Calculated properties

- Rb$_3$Sb$_2$Br$_9$ (10$\bar{1}$1) surface (P$\bar{3}$m1, no. 164), terminated by a half layer of Br over RbBr, from the bulk band edges: r2SCAN+rVV10 ionization potential (IP) 5.57 eV
- Tl$_2$HfSe$_3$ (100) surface (P2$_1$/m, no. 11), terminated by Tl over Se, from the bulk band edges: r2SCAN+rVV10 ionization potential (IP) 3.79 eV
- Sc$_2$O$_3$ (01$\bar{1}$2) surface (R$\bar{3}$c, no. 167), terminated by O over Sc, from the bulk band edges: DFT-r2SCAN ionization potential (IP) 5.98 eV
- chalcopyrite AgInSe2 (I-42d), (110) surface, ending in AgInSe2 over AgInSe2, from the bulk band edges: r2SCAN+rVV10 ionization potential (IP) 5.60 eV
- GaCrTaO$_6$ (110) surface (P4$_2$nm, no. 102), terminated by 3 O over Ga$_2$Cr$_2$Ta$_2$O$_6$, from the bulk band edges: DFT-r2SCAN ionization potential (IP) 6.66 eV
- Ga$_4$SnSb$_2$Se (101) surface (I$\bar{4}$2m, no. 121), terminated by a half layer of Se over Ga, from the bulk band edges: DFT-HSE06 ionization potential (IP) 5.01 eV
- Ba$_3$SiO$_5$ (112) surface (I4/mcm, no. 140), terminated by a half layer of Ba over O, from the bulk band edges: DFT-HSE06 ionization potential (IP) 3.10 eV
- Rb$_2$WCl$_6$ (001) surface (C2/m, no. 12), terminated by RbCl$_3$ over W, from the bulk band edges: DFT-HSE06 ionization potential (IP) 5.67 eV
- Bi$_2$WO$_6$ (20$\bar{1}$) surface (C2/m, no. 12), terminated by O over O and Bi, from the bulk band edges: DFT-r2SCAN ionization potential (IP) 6.94 eV
- Zn$_3$BeO$_4$ (010) surface (Pmn2$_1$, no. 31), terminated by O over Zn, from the bulk band edges: DFT-r2SCAN ionization potential (IP) 6.63 eV
- Ca$_3$Ga$_2$P$_4$ (100) surface (C2/c, no. 15), terminated by a half layer of Ca over P, from the bulk band edges: DFT-HSE06 ionization potential (IP) 2.52 eV
- Pb$_5$ZrTi$_4$O$_{15}$ (130) surface (Cmm2, no. 35), terminated by PbO over O, from the bulk band edges: DFT-HSE06 ionization potential (IP) 5.90 eV
- Al2(SeO3)3 (P63/m), (10-11) surface, ending in half a plane of O over Se, from the bulk band edges: DFT-HSE06 ionization potential (IP) 8.12 eV
- Sr$_6$Te$_3$SeS$_2$ (131) surface (C2/m, no. 12), terminated by Sr$_6$Te$_3$SeS$_2$ over Sr$_6$Te$_3$SeS$_2$, from the bulk band edges: DFT-HSE06 ionization potential (IP) 4.65 eV
- Y(SO$_4$)(OH) (P2$_1$/c, no. 14), (100)-oriented surface, terminated by OH over O and O, from the bulk band edges: DFT-HSE06 ionization potential (IP) 8.75 eV
- cinnabar HgTe (10$\bar{1}$0) surface, terminated by Te over Hg, from the bulk band edges: r2SCAN+rVV10 ionization potential (IP) 4.93 eV; vs experimental value: HgTe (F-43m): ionisation energy = 5.5 eV (photoelectric threshold)